We ran r²SCAN on Zr2TiPd3 in Cmmm and found that its field gradient Vzz (Zr) is -1.63 ×10²¹ V/m², its field gradient's asymmetry (Zr) is 0.39, its quadrupole coupling size (Zr) is 6.92 MHz, its highest NQR line (Zr) is 2.02 MHz, its field gradient Vzz (Ti) is 2.01 ×10²¹ V/m² and its field gradient's asymmetry (Ti) is 0.06. When K2MnH5 in P4/mmm is calculated with r²SCAN, the mean electron effective mass is 1.30 electron masses.